Calculations on Sn$_{2}$WMoS$_{8}$ (P3m1) with r²SCAN+SOC (remark: doubtful: it includes the strain energy of another functional's geometry) yield an enthalpy of formation of -0.5 eV per atom.